Task: estimate the HSE06 result for Hf2GeS6 (P-3m1).
Answer: calculated lowest direct bandgap 1.99 eV

Q: What does PBE give for NaLiSe (P63/mmc)?
A: The calculated lowest direct bandgap is 2.34 eV.